Computed values

Compound & Case & Theory & Remark & Result \\
\hline
Ce:MgZnO2 (Pmc2₁) at [Ce] = 6.6×10²⁰ cm⁻³, i.e. 3.12% of the Mg sites & ordered alloy, periodic dopants in charge state q = 0, undoped lattice parameters from r2SCAN, w/o SOC & r²SCAN & not checked against measurements & band velocity relative to the undoped band's (corrected for the array's band folding, at the Fermi surface) 0.96; spectral weight kept by the unfolded band (at the Fermi surface) 93 %; share of the band on Ce (at the Fermi surface) 6.3 %; share of the band on the replaced atom before doping (at the Fermi surface) 0.3 % \\
β-Ga2O3 (space group C2/m) doped with 3.2×10²¹ cm⁻³ As (8.33% substitution on the Ga sublattice) & periodically repeated neutral dopants, site with 6 O neighbors and point symmetry m, r2SCAN lattice constants of the pristine host, no SOC & LAK on r2SCAN geometries & not checked against measurements & band velocity relative to the undoped band's (corrected for the array's band folding, conduction band, at the level that one electron per dopant would reach) 0.94; spectral weight kept by the unfolded band (conduction band, at the level that one electron per dopant would reach) 79 %; share of the band on As (conduction band, at the level that one electron per dopant would reach) 4.4 %; share of the band on the replaced atom before doping (conduction band, at the level that one electron per dopant would reach) 4.0 % \\
O-substituted BAs (F-43m, As-site dopant fraction 3.12%, dopant concentration 1.1×10²¹ cm⁻³) & ordered neutral dopants, lattice constants fixed at pristine r2SCAN values, dopant site symmetry mm2, SOC neglected & HSE06 on r2SCAN geometries & not checked against measurements; another form is close in energy, and other methods may prefer it & band velocity relative to the undoped band's (corrected for the array's band folding, conduction band, at the level that one electron per dopant would reach) 0.93; spectral weight kept by the unfolded band (conduction band, at the level that one electron per dopant would reach) 76 %; share of the band on O (conduction band, at the level that one electron per dopant would reach) 0.9 %; share of the band on the replaced atom before doping (conduction band, at the level that one electron per dopant would reach) 1.7 % \\
beryllium-doped InAlP2 (P-4m2) containing 3.4×10²⁰ cm⁻³ of substitutional Be_Al (3.12% of that sublattice) & ordered alloy, periodic dopants in charge state q = 0, undoped lattice parameters from r2SCAN, w/o SOC & LAK on r2SCAN geometries & not checked against measurements & band velocity relative to the undoped band's (corrected for the array's band folding, at the Fermi surface) 1; spectral weight kept by the unfolded band (at the Fermi surface) 93 %; share of the band on Be (at the Fermi surface) 0.5 %; share of the band on the replaced atom before doping (at the Fermi surface) 0.2 % \\
GaN (P63mc) with Cl on 2.78% of the N sites (1.2×10²¹ cm⁻³) & periodic array of neutral dopants, at the undoped r2SCAN lattice, no spin-orbit coupling & TASK on r2SCAN geometries & not checked against measurements & band velocity relative to the undoped band's (corrected for the array's band folding, at the Fermi surface) 0.92; spectral weight kept by the unfolded band (at the Fermi surface) 77 %; share of the band on Cl (at the Fermi surface) 0.7 %; share of the band on the replaced atom before doping (at the Fermi surface) 1.7 % \\
InGaZnO4 (space group R3m) doped with 3.1×10²¹ cm⁻³ Br on 6.25% of the O sites & Ga and Zn separated into different layers, periodic neutral dopants, 1Ga+3Zn neighbor site, undoped r2SCAN lattice parameters, site sym. 3m, w/o SOC & LAK on r2SCAN geometries & not checked against measurements; the structure may be peculiar to so small a cell; the mass is rough, as the band is strongly mixed & band velocity relative to the undoped band's (corrected for the array's band folding, at the Fermi surface) 0.93 \\
InGaZnO4 (R3m) with Re on 11.1% of the Zn sites (1.4×10²¹ cm⁻³) & crystal with Ga and Zn in separate layers, periodic array of neutral dopants, at the undoped r2SCAN lattice, site symmetry 1, no spin-orbit coupling & TASK on r2SCAN geometries & not checked against measurements; another form is close in energy, and other methods may prefer it & band velocity relative to the undoped band's (corrected for the array's band folding, at the Fermi surface) 0.96; spectral weight kept by the unfolded band (at the Fermi surface) 94 %; share of the band on Re (at the Fermi surface) 3.7 %; share of the band on the replaced atom before doping (at the Fermi surface) 0.8 % \\
Zn2SnO4 (P4122) with substitutional Sb_Sn on 6.25% of Sn sites, 7.7×10²⁰ /cm³ & periodically repeated neutral dopants, lattice constants fixed at the undoped r2SCAN values, no SOC & r²SCAN & not checked against measurements & band velocity relative to the undoped band's (corrected for the array's band folding, at the Fermi surface) 1; spectral weight kept by the unfolded band (at the Fermi surface) 96 %; share of the band on Sb (at the Fermi surface) 4.5 %; share of the band on the replaced atom before doping (at the Fermi surface) 1.3 % \\
Sb-substituted InAs (F-43m, 3.12% Sb occupancy on the As site, 5.6×10²⁰ cm⁻³) & ordered neutral dopants, r2SCAN+rVV10 lattice parameters of the pristine host, spin-orbit coupling neglected & HSE06 on r2SCAN geometries & not checked against measurements & band velocity relative to the undoped band's (corrected for the array's band folding, conduction band, at the level that one electron per dopant would reach) 1; spectral weight kept by the unfolded band (conduction band, at the level that one electron per dopant would reach) 97 %; share of the band on Sb (conduction band, at the level that one electron per dopant would reach) 1.3 %; share of the band on the replaced atom before doping (conduction band, at the level that one electron per dopant would reach) 1.2 % \\
P-substituted ZnTe (F-43m, 3.12% P occupancy on the Te site, 5.6×10²⁰ cm⁻³) & ordered neutral dopants, r2SCAN+rVV10 lattice parameters of the pristine host, spin-orbit coupling neglected & LAK on r2SCAN geometries & not checked against measurements & band velocity relative to the undoped band's (corrected for the array's band folding, at the Fermi surface) 0.98; spectral weight kept by the unfolded band (at the Fermi surface) 98 %; share of the band on P (at the Fermi surface) 3.1 %; share of the band on the replaced atom before doping (at the Fermi surface) 2.6 % \\
3C-SiC (F-43m) with Tl on 3.12% of the C sites (1.5×10²¹ cm⁻³) & periodic array of neutral dopants, at the undoped r2SCAN lattice, no spin-orbit coupling & LAK on r2SCAN geometries & not checked against measurements & band velocity relative to the undoped band's (corrected for the array's band folding, valence band, at the level that one hole per dopant would reach) 0.93; spectral weight kept by the unfolded band (valence band, at the level that one hole per dopant would reach) 69 %; share of the band on Tl (valence band, at the level that one hole per dopant would reach) 0.8 %; share of the band on the replaced atom before doping (valence band, at the level that one hole per dopant would reach) 2.3 % \\
GaSb (F-43m) with Mg on 6.25% of the Ga sites (1.1×10²¹ cm⁻³) & periodic array of neutral dopants, at the undoped r2SCAN+rVV10 lattice, no spin-orbit coupling & r²SCAN & not checked against measurements & band velocity relative to the undoped band's (corrected for the array's band folding, at the Fermi surface) 0.94; spectral weight kept by the unfolded band (at the Fermi surface) 89 %; share of the band on Mg (at the Fermi surface) 0.8 %; share of the band on the replaced atom before doping (at the Fermi surface) 1.5 % \\
InGaZnO4 (space group R3m) doped with 1.4×10²¹ cm⁻³ Sc on 11.1% of the In sites & Ga/Zn layer-ordered crystal, periodic neutral dopants, pristine r2SCAN cell, no SOC & LAK on r2SCAN geometries & not checked against measurements & band velocity relative to the undoped band's (corrected for the array's band folding, conduction band, at the level that one electron per dopant would reach) 0.98; spectral weight kept by the unfolded band (conduction band, at the level that one electron per dopant would reach) 97 %; share of the band on Sc (conduction band, at the level that one electron per dopant would reach) 0.9 %; share of the band on the replaced atom before doping (conduction band, at the level that one electron per dopant would reach) 2.9 % \\
InGaZnO4 (space group R3m) doped with 1.4×10²¹ cm⁻³ Mn on 11.1% of the Zn sites & Ga/Zn layer-ordered crystal, periodic neutral dopants, pristine r2SCAN cell, no SOC & TASK on r2SCAN geometries & not checked against measurements & band velocity relative to the undoped band's (corrected for the array's band folding, conduction band, at the level that one electron per dopant would reach) 0.99; spectral weight kept by the unfolded band (conduction band, at the level that one electron per dopant would reach) 99 %; share of the band on Mn (conduction band, at the level that one electron per dopant would reach) 0.5 %; share of the band on the replaced atom before doping (conduction band, at the level that one electron per dopant would reach) 0.8 % \\
diamond (Fd-3m) with Si_C defects at a concentration of 1.4×10²¹ cm⁻³ (site fraction 0.781%) & periodically repeated neutral dopants, lattice constants fixed at the undoped r2SCAN values, no SOC & HSE06 on r2SCAN geometries & not checked against measurements & band velocity relative to the undoped band's (corrected for the array's band folding, conduction band, at the level that one electron per dopant would reach) 0.99; spectral weight kept by the unfolded band (conduction band, at the level that one electron per dopant would reach) 81 %; share of the band on Si (conduction band, at the level that one electron per dopant would reach) 2.8 %; share of the band on the replaced atom before doping (conduction band, at the level that one electron per dopant would reach) 0.8 % \\
Sn-substituted GaSb (F-43m, 1.56% Sn occupancy on the Ga site, 2.7×10²⁰ cm⁻³) & ordered neutral dopants, r2SCAN+rVV10 lattice parameters of the pristine host, spin-orbit coupling neglected & r²SCAN & not checked against measurements & band velocity relative to the undoped band's (corrected for the array's band folding, at the Fermi surface) 0.98; spectral weight kept by the unfolded band (at the Fermi surface) 97 %; share of the band on Sn (at the Fermi surface) 4.6 %; share of the band on the replaced atom before doping (at the Fermi surface) 0.8 % \\
SnO2 (P42/mnm) with V on 4.17% of the Sn sites (1.1×10²¹ cm⁻³) & periodic array of neutral dopants, at the undoped r2SCAN lattice, no spin-orbit coupling & LAK on r2SCAN geometries & not checked against measurements & band velocity relative to the undoped band's (corrected for the array's band folding, conduction band, at the level that one electron per dopant would reach) 0.88; spectral weight kept by the unfolded band (conduction band, at the level that one electron per dopant would reach) 91 %; share of the band on V (conduction band, at the level that one electron per dopant would reach) 2.8 %; share of the band on the replaced atom before doping (conduction band, at the level that one electron per dopant would reach) 2.3 % \\
Sn-substituted InAs (F-43m, 3.12% Sn occupancy on the As site, 5.6×10²⁰ cm⁻³) & ordered neutral dopants, r2SCAN+rVV10 lattice parameters of the pristine host, spin-orbit coupling neglected & r²SCAN & not checked against measurements; the mass is rough, as the band is strongly mixed & band velocity relative to the undoped band's (corrected for the array's band folding, at the Fermi surface) 1.01 \\
Pmc21 MgZnO2 doped with 2.6×10^21 cm^-3 Ce on Zn sites (12.5% substitution) & ordered alloy, periodic dopants in charge state q = 0, undoped lattice parameters from r2SCAN, w/o SOC & HSE06 on r2SCAN geometries & not checked against measurements & band velocity relative to the undoped band's (corrected for the array's band folding, at the Fermi surface) 0.99; spectral weight kept by the unfolded band (at the Fermi surface) 83 %; share of the band on Ce (at the Fermi surface) 9.1 %; share of the band on the replaced atom before doping (at the Fermi surface) 3.9 % \\
C-substituted GaP (F-43m, P-site dopant fraction 6.25%, dopant concentration 1.5×10²¹ cm⁻³) & periodically repeated neutral dopants, lattice constants fixed at the undoped r2SCAN values, no SOC & HSE06 on r2SCAN geometries & not checked against measurements & band velocity relative to the undoped band's (corrected for the array's band folding, at the Fermi surface) 0.98; spectral weight kept by the unfolded band (at the Fermi surface) 98 %; share of the band on C (at the Fermi surface) 3.6 %; share of the band on the replaced atom before doping (at the Fermi surface) 4.5 % \\
In:MgZnO2 (Pmc2₁) at [In] = 6.6×10²⁰ cm⁻³, i.e. 3.12% of the Zn sites & ordered alloy, periodic dopants in charge state q = 0, undoped lattice parameters from r2SCAN, w/o SOC & TASK on r2SCAN geometries & not checked against measurements & band velocity relative to the undoped band's (corrected for the array's band folding, at the Fermi surface) 0.93; spectral weight kept by the unfolded band (at the Fermi surface) 73 %; share of the band on In (at the Fermi surface) 17 %; share of the band on the replaced atom before doping (at the Fermi surface) 1.1 % \\
3C-SiC (space group F-43m) doped with 3.0×10²¹ cm⁻³ Pb occupying 6.25% of the C sites & periodically repeated neutral dopants, lattice constants fixed at the undoped r2SCAN values, no SOC & LAK on r2SCAN geometries & not checked against measurements; the doped cell is a semimetal & band velocity relative to the undoped band's (corrected for the array's band folding, conduction band, at the level that one electron per dopant would reach) 1.05; spectral weight kept by the unfolded band (conduction band, at the level that one electron per dopant would reach) 66 %; share of the band on Pb (conduction band, at the level that one electron per dopant would reach) 11 %; share of the band on the replaced atom before doping (conduction band, at the level that one electron per dopant would reach) 1.4 % \\
InAlP2 (P-4m2) with 1.56% O substitution for P (3.4×10²⁰ cm⁻³) & ordered alloy, periodic dopants in charge state q = 0, undoped lattice parameters from r2SCAN, w/o SOC & LAK on r2SCAN geometries & not checked against measurements & band velocity relative to the undoped band's (corrected for the array's band folding, conduction band, at the level that one electron per dopant would reach) 0.98; spectral weight kept by the unfolded band (conduction band, at the level that one electron per dopant would reach) 92 %; share of the band on O (conduction band, at the level that one electron per dopant would reach) 0.5 %; share of the band on the replaced atom before doping (conduction band, at the level that one electron per dopant would reach) 0.6 % \\
Zn-substituted GaSb (F-43m, Ga-site dopant fraction 6.25%, dopant concentration 1.1×10²¹ cm⁻³) & ordered neutral dopants, r2SCAN+rVV10 lattice parameters of the pristine host, spin-orbit coupling neglected & r²SCAN & not checked against measurements & band velocity relative to the undoped band's (corrected for the array's band folding, at the Fermi surface) 1; spectral weight kept by the unfolded band (at the Fermi surface) 93 %; share of the band on Zn (at the Fermi surface) 2.6 %; share of the band on the replaced atom before doping (at the Fermi surface) 1.5 % \\